Relaxed structures from a DFT study of Mo on Mg's site in Mg3CdTe4 (P-43m)

They can include metastable forms and reference structures, such as a clean host or a free molecule. Learned potentials proposed many of the starting structures, and made any amorphous part.

A periodic cell (Cd6Mg17MoTe24), relaxed in DD-RSH-CAM:
48
Lattice="6.4584 -6.4584 6.4584 6.4584 -6.4584 -6.4584 6.4584 12.9167 0" pbc="T T T"
Cd 6.473 -6.43 -6.447
Te 8.069 -4.763 -4.785
Te 11.3 -1.62 -4.834
Te 8.098 1.653 -4.826
Te 11.297 4.826 -4.823
Mg 9.687 0.003 -3.251
Mg 9.682 -6.443 -3.221
Mo 6.467 -3.216 -3.237
Mg 12.936 3.228 -3.235
Mg 9.712 6.48 -3.25
Te 4.87 -4.76 -1.69
Te 8.067 -1.669 -1.69
Te 14.566 -1.636 -1.651
Te 11.281 1.635 -1.655
Te 8.118 4.84 -1.659
Te 8.11 -8.097 -1.631
Te 11.289 -4.816 -1.636
Te 4.825 1.66 -1.631
Mg 9.706 -9.687 0.008
Cd 12.92 -6.462 0.003
Cd 6.46 -6.432 -0.031
Mg 3.251 -3.203 -0.014
Mg 9.68 -3.233 -0.01
Mg 16.157 -3.22 -0.002
Cd 6.471 -0.007 -0.026
Cd 12.922 -0.002 -0.017
Mg 9.698 3.238 -0.018
Mg 3.228 3.255 0.002
Cd 6.478 6.474 -0.022
Te 8.103 -4.822 1.636
Te 4.822 -1.613 1.639
Te 11.274 -1.633 1.621
Te 8.101 1.643 1.613
Te 14.552 1.643 1.629
Te 11.289 4.838 1.612
Te 8.121 8.109 1.618
Te 11.324 -8.121 1.675
Mg 9.705 -6.446 3.236
Mg 6.463 -3.219 3.22
Mg 12.919 -3.211 3.222
Mg 9.694 0.016 3.215
Mg 6.466 3.229 3.216
Mg 12.925 3.253 3.218
Mg 9.699 6.465 3.217
Te 8.101 -8.075 4.822
Te 4.828 -4.812 4.814
Te 8.103 -1.623 4.807
Te 11.288 1.653 4.807

A periodic cell (Cd6Mg17MoTe24, net moment 4 μB), relaxed in DD-RSH-CAM:
48
Lattice="6.4584 -6.4584 6.4584 6.4584 -6.4584 -6.4584 6.4584 12.9167 0" pbc="T T T"
Cd 6.479 -6.437 -6.419
Te 11.311 -1.619 -4.827
Te 8.103 1.671 -4.837
Te 11.289 4.805 -4.837
Te 8.166 -4.879 -4.733
Mg 9.764 0.086 -3.279
Mg 9.63 6.396 -3.284
Mg 9.779 -6.521 -3.213
Mo 6.47 -3.216 -3.237
Mg 12.961 3.253 -3.243
Te 11.226 8.046 -1.754
Te 8.167 -1.554 -1.742
Te 14.566 -1.62 -1.657
Te 11.3 -11.253 -1.604
Te 8.139 -8.1 -1.625
Te 11.309 -4.825 -1.63
Te 4.799 1.666 -1.624
Te 11.319 1.689 -1.64
Te 8.078 4.794 -1.642
Cd 6.448 -6.435 -0.067
Mg 3.252 -3.23 -0.063
Mg 9.682 -3.199 -0.06
Cd 6.488 0.007 -0.055
Cd 12.911 -6.468 0.046
Mg 16.155 -3.221 -0.03
Cd 12.913 -0.001 -0.017
Mg 9.697 3.241 0.004
Cd 6.481 6.475 -0.016
Mg 9.711 -9.672 0.054
Mg 3.223 3.233 0.054
Te 8.067 -4.773 1.578
Te 4.869 -1.663 1.58
Te 11.262 -1.633 1.619
Te 8.105 1.632 1.629
Te 14.537 1.64 1.628
Te 11.287 4.858 1.62
Te 8.13 8.115 1.614
Te 11.226 -8.024 1.738
Mg 9.613 -6.369 3.249
Mg 6.467 -3.22 3.23
Mg 12.894 -3.23 3.215
Mg 9.68 -0.007 3.237
Mg 6.473 3.231 3.223
Mg 12.913 3.25 3.212
Mg 9.71 6.49 3.233
Te 8.08 -8.074 4.817
Te 11.289 1.64 4.802
Te 8.091 -1.644 4.855
